Within DFT-r2SCAN, KSc4B4O2N (P-3m1) (spin-orbit: if heavy) is found to have a ρ(300 K) for 8 nm × 8 nm wire (r2SCAN, SOC-corrected where applicable) of 68.0 μΩ cm.

Within DFT-r2SCAN, SrCuAl$_{3}$ (I4mm, No. 107) (spin-orbit: if heavy) is found to have a ρ(300 K) for 8 nm × 8 nm wire (r2SCAN, SOC-corrected where applicable) of 25.0 μΩ cm.

Within DFT-r2SCAN, MgCoGa4 (Pmma) (spin-orbit: if heavy) is found to have a ρ(300 K) for 8 nm × 8 nm wire (r2SCAN, SOC-corrected where applicable) of 25.4 μΩ cm.

TiGeSi (C2/c, No. 15) was studied in DFT-r2SCAN, where its ρ(300 K) for 8 nm × 8 nm wire (r2SCAN, SOC-corrected where applicable) equals 25.7 μΩ cm, its r2SCAN Drude scattering time τ of electrons at 300 K, including any SOC correction equals 13.8 fs, its phonon-limited resistivity at 77 K from the Ziman formula (r2SCAN, including any spin-orbit correction) equals 1.27 μΩ cm, its ω$_{p}$ (r2SCAN + SOC correction, if any) equals 5.18 eV, its relative increase in electron-phonon resistivity with temperature at 300 K in r²SCAN (spin-orbit correction included, if any) equals 0.397 % per K and its resistivity anisotropy ρ$_{max}$/ρ$_{min}$ (r2SCAN, with any spin-orbit correction) equals 1.15.

Within DFT-r2SCAN, Zr3B4N (R-3m) (spin-orbit: if heavy) is found to have a ρ(300 K) for 8 nm × 8 nm wire (r2SCAN, SOC-corrected where applicable) of 34.3 μΩ cm.

Rh$_{2}$Si (Pnma, No. 62) was studied in DFT-r2SCAN, where its ρ(300 K) for 8 nm × 8 nm wire (r2SCAN, SOC-corrected where applicable) equals 54.1 μΩ cm, its r2SCAN Drude scattering time τ of electrons at 300 K, including any SOC correction equals 9.3 fs, its phonon-limited resistivity at 77 K from the Ziman formula (r2SCAN, including any spin-orbit correction) equals 8.01 μΩ cm, its ω$_{p}$ (r2SCAN + SOC correction, if any) equals 3.13 eV, its relative increase in electron-phonon resistivity with temperature at 300 K in r²SCAN (spin-orbit correction included, if any) equals 0.368 % per K and its resistivity anisotropy ρ$_{max}$/ρ$_{min}$ (r2SCAN, with any spin-orbit correction) equals 1.50.

Within DFT-r2SCAN, Sc$_{7}$B$_{8}$O$_{3}$ (R$\bar{3}$m, No. 166) (spin-orbit: if heavy) is found to have a ρ(300 K) for 8 nm × 8 nm wire (r2SCAN, SOC-corrected where applicable) of 46.2 μΩ cm.

ZrBeSi (P6$_{3}$/mmc, No. 194) (spin-orbit: if heavy) was studied in DFT-r2SCAN, where its ρ(300 K) for 8 nm × 8 nm wire (r2SCAN, SOC-corrected where applicable) equals 59.3 μΩ cm.

Within DFT-r2SCAN, Rh$_{8}$Zn$_{3}$Si$_{5}$ (R3, No. 146) (spin-orbit: if heavy) is found to have a ρ(300 K) for 8 nm × 8 nm wire (r2SCAN, SOC-corrected where applicable) of 82.0 μΩ cm.

NbGaSi (Fdd2) (spin-orbit: if heavy) was studied in DFT-r2SCAN, where its ρ(300 K) for 8 nm × 8 nm wire (r2SCAN, SOC-corrected where applicable) equals 35.8 μΩ cm.

Sc$_{2}$Mg$_{12}$N$_{3}$ (R$\bar{3}$m, No. 166) was studied in DFT-r2SCAN, where its ρ(300 K) for 8 nm × 8 nm wire (r2SCAN, SOC-corrected where applicable) equals 15.2 μΩ cm, its r2SCAN Drude scattering time τ of electrons at 300 K, including any SOC correction equals 21.4 fs, its phonon-limited resistivity at 77 K from the Ziman formula (r2SCAN, including any spin-orbit correction) equals 1.23 μΩ cm, its ω$_{p}$ (r2SCAN + SOC correction, if any) equals 4.66 eV, its relative increase in electron-phonon resistivity with temperature at 300 K in r²SCAN (spin-orbit correction included, if any) equals 0.384 % per K and its resistivity anisotropy ρ$_{max}$/ρ$_{min}$ equals 127.31.

Within DFT-r2SCAN, MgV$_{2}$B$_{6}$ (P6/mmm, No. 191) (spin-orbit: if heavy) is found to have a ρ(300 K) for 8 nm × 8 nm wire (r2SCAN, SOC-corrected where applicable) of 25.2 μΩ cm.

Within DFT-r2SCAN, Sc4N3 (R-3m) is found to have a ρ(300 K) for 8 nm × 8 nm wire (r2SCAN, SOC-corrected where applicable) of 34.8 μΩ cm, a r2SCAN Drude scattering time τ of electrons at 300 K, including any SOC correction of 25.7 fs, a phonon contribution to the electrical resistivity at 77 K (Ziman formula) of 0.90 μΩ cm, an ω$_{p}$ (r2SCAN + SOC correction, if any) of 2.87 eV, a relative increase in electron-phonon resistivity with temperature at 300 K in r²SCAN (spin-orbit correction included, if any) of 0.491 % per K and a resistivity anisotropy ρ$_{max}$/ρ$_{min}$ (r2SCAN, with any spin-orbit correction) of 6.18.

Mg2Cu3Ga (R-3m) (spin-orbit: if heavy) was studied in DFT-r2SCAN, where its ρ(300 K) for 8 nm × 8 nm wire (r2SCAN, SOC-corrected where applicable) equals 17.5 μΩ cm.

La$_{3}$CuO (Pnma, No. 62) (spin-orbit: if heavy) was studied in DFT-r2SCAN, where its ρ(300 K) for 8 nm × 8 nm wire (r2SCAN, SOC-corrected where applicable) equals 151.6 μΩ cm.

ScTiBe$_{2}$Ge$_{2}$ (P$\bar{3}$m1, No. 164) (spin-orbit: if heavy) was studied in DFT-r2SCAN, where its ρ(300 K) for 8 nm × 8 nm wire (r2SCAN, SOC-corrected where applicable) equals 33.8 μΩ cm.

Within DFT-r2SCAN, Zr$_{3}$BeB$_{5}$ (Amm2, No. 38) is found to have a ρ(300 K) for 8 nm × 8 nm wire (r2SCAN, SOC-corrected where applicable) of 22.5 μΩ cm, a Drude scattering time τ at 300 K of 23.2 fs, a phonon-limited resistivity at 77 K from the Ziman formula (r2SCAN, including any spin-orbit correction) of 0.51 μΩ cm, an intraband plasma energy at the r2SCAN level of 4.72 eV, a relative increase in electron-phonon resistivity with temperature at 300 K in r²SCAN (spin-orbit correction included, if any) of 0.503 % per K and a resistivity anisotropy ρ$_{max}$/ρ$_{min}$ (r2SCAN, with any spin-orbit correction) of 1.38.

NiCuBe$_{2}$ (Fm$\bar{3}$m, No. 225) (spin-orbit: if heavy) was studied in DFT-r2SCAN, where its ρ(300 K) for 8 nm × 8 nm wire (r2SCAN, SOC-corrected where applicable) equals 12.2 μΩ cm.

Within DFT-r2SCAN, Zr3Zn3N (Fd-3m) is found to have a ρ(300 K) for 8 nm × 8 nm wire (r2SCAN, SOC-corrected where applicable) of 171.5 μΩ cm, a Drude scattering time τ at 300 K of 10.1 fs, a phonon-limited resistivity at 77 K from the Ziman formula (r2SCAN, including any spin-orbit correction) of 17.62 μΩ cm, an intraband plasma energy at the r2SCAN level of 1.95 eV, a relative increase in electron-phonon resistivity with temperature at 300 K in r²SCAN (spin-orbit correction included, if any) of 0.379 % per K and a resistivity anisotropy ρ$_{max}$/ρ$_{min}$ (r2SCAN, with any spin-orbit correction) of 1.00.

NbCuGa$_{2}$ (P4/mmm, No. 123) (spin-orbit: if heavy) was studied in DFT-r2SCAN, where its ρ(300 K) for 8 nm × 8 nm wire (r2SCAN, SOC-corrected where applicable) equals 25.4 μΩ cm.

Within DFT-r2SCAN, Nb$_{3}$Si$_{2}$ (P4/mbm, No. 127) is found to have a ρ(300 K) for 8 nm × 8 nm wire (r2SCAN, SOC-corrected where applicable) of 49.3 μΩ cm, a r2SCAN Drude scattering time τ of electrons at 300 K, including any SOC correction of 6.5 fs, a phonon-limited resistivity at 77 K from the Ziman formula (r2SCAN, including any spin-orbit correction) of 5.76 μΩ cm, an ω$_{p}$ (r2SCAN + SOC correction, if any) of 4.08 eV, a relative increase in electron-phonon resistivity with temperature at 300 K in r²SCAN (spin-orbit correction included, if any) of 0.379 % per K and a resistivity anisotropy ρ$_{max}$/ρ$_{min}$ (r2SCAN, with any spin-orbit correction) of 2.29.

Within DFT-r2SCAN, YCu2Zn (P63/mmc) (spin-orbit: if heavy) is found to have a ρ(300 K) for 8 nm × 8 nm wire (r2SCAN, SOC-corrected where applicable) of 27.7 μΩ cm.

LiAg$_{3}$ (I4/mmm, No. 139) (spin-orbit: if heavy) was studied in DFT-r2SCAN, where its ρ(300 K) for 8 nm × 8 nm wire (r2SCAN, SOC-corrected where applicable) equals 13.7 μΩ cm.

Within DFT-r2SCAN, monoclinic cobalt monogermanide (C2/m, No. 12) is found to have a ρ(300 K) for 8 nm × 8 nm wire (r2SCAN, SOC-corrected where applicable) of 9.3 μΩ cm, a r2SCAN Drude scattering time τ of electrons at 300 K, including any SOC correction of 17.0 fs, a phonon-limited resistivity at 77 K from the Ziman formula (r2SCAN, including any spin-orbit correction) of 2.16 μΩ cm, an ω$_{p}$ (r2SCAN + SOC correction, if any) of 4.43 eV, a relative increase in electron-phonon resistivity with temperature at 300 K in r²SCAN (spin-orbit correction included, if any) of 0.368 % per K and a resistivity anisotropy ρ$_{max}$/ρ$_{min}$ (r2SCAN, with any spin-orbit correction) of 8.22.

Sc3H2S2 (R-3m) (spin-orbit: if heavy) was studied in DFT-r2SCAN, where its ρ(300 K) for 8 nm × 8 nm wire (r2SCAN, SOC-corrected where applicable) equals 40.3 μΩ cm.

Within DFT-r2SCAN, tricopper germanide (Cu$_{3}$Ge) (P6$_{3}$cm, No. 185) is found to have a ρ(300 K) for 8 nm × 8 nm wire (r2SCAN, SOC-corrected where applicable) of 27.8 μΩ cm, a r2SCAN Drude scattering time τ of electrons at 300 K, including any SOC correction of 9.5 fs, a phonon-limited resistivity at 77 K from the Ziman formula (r2SCAN, including any spin-orbit correction) of 3.62 μΩ cm, an ω$_{p}$ (r2SCAN + SOC correction, if any) of 5.45 eV, a relative increase in electron-phonon resistivity with temperature at 300 K in r²SCAN (spin-orbit correction included, if any) of 0.346 % per K and a resistivity anisotropy ρ$_{max}$/ρ$_{min}$ (r2SCAN, with any spin-orbit correction) of 1.07.

Within DFT-r2SCAN, Zr$_{3}$Si$_{2}$ (P4/mbm, No. 127) (spin-orbit: if heavy) is found to have a ρ(300 K) for 8 nm × 8 nm wire (r2SCAN, SOC-corrected where applicable) of 44.7 μΩ cm.

Within DFT-r2SCAN, Nb2CuZn3Ga2 (Fmmm) (spin-orbit: if heavy) is found to have a ρ(300 K) for 8 nm × 8 nm wire (r2SCAN, SOC-corrected where applicable) of 26.9 μΩ cm.

NaCaCu$_{2}$H$_{6}$ (P4/mmm, No. 123) was studied in DFT-r2SCAN, where its ρ(300 K) for 8 nm × 8 nm wire (r2SCAN, SOC-corrected where applicable) equals 21.0 μΩ cm, its r2SCAN Drude scattering time τ of electrons at 300 K, including any SOC correction equals 21.5 fs, its phonon-limited resistivity at 77 K from the Ziman formula (r2SCAN, including any spin-orbit correction) equals 0.47 μΩ cm, its ω$_{p}$ (r2SCAN + SOC correction, if any) equals 4.84 eV, its phonon-limited (1/ρ)(dρ/dT) at T = 300 K equals 0.729 % per K and its resistivity anisotropy ρ$_{max}$/ρ$_{min}$ (r2SCAN, with any spin-orbit correction) equals 1.13.

Within DFT-r2SCAN, NiRu$_{3}$Al$_{4}$ (P4/mmm, No. 123) (spin-orbit: if heavy) is found to have a ρ(300 K) for 8 nm × 8 nm wire (r2SCAN, SOC-corrected where applicable) of 14.5 μΩ cm.

Sc$_{4}$TiN$_{5}$ (I4/m, No. 87) (spin-orbit: if heavy) was studied in DFT-r2SCAN, where its ρ(300 K) for 8 nm × 8 nm wire (r2SCAN, SOC-corrected where applicable) equals 39.2 μΩ cm.

Within DFT-r2SCAN, YSc$_{2}$Al$_{9}$ (P$\bar{3}$m1, No. 164) is found to have a ρ(300 K) for 8 nm × 8 nm wire (r2SCAN, SOC-corrected where applicable) of 22.0 μΩ cm, a r2SCAN Drude scattering time τ of electrons at 300 K, including any SOC correction of 20.3 fs, a phonon-limited resistivity at 77 K from the Ziman formula (r2SCAN, including any spin-orbit correction) of 0.62 μΩ cm, an ω$_{p}$ (r2SCAN + SOC correction, if any) of 5.71 eV, a relative increase in electron-phonon resistivity with temperature at 300 K in r²SCAN (spin-orbit correction included, if any) of 0.402 % per K and a resistivity anisotropy ρ$_{max}$/ρ$_{min}$ (r2SCAN, with any spin-orbit correction) of 1.03.